{"formula": "Co5Fe", "sg": "P-6m2", "case": "(11-20) facet, 4.9 Å film", "xc": "PBEsol", "remark": "doubtful", "density of states within about 0.2 eV of the Fermi energy [states/eV per atom]": 1.159, "spin polarization near the Fermi level [%]": -76.32}
{"formula": "WC-type niobium mononitride", "sg": "P-6m2", "case": "neutral N monovacancy (V_{N}), 36-atom cell, Nb-rich", "xc": "LDA", "E_f [eV]": 2.04}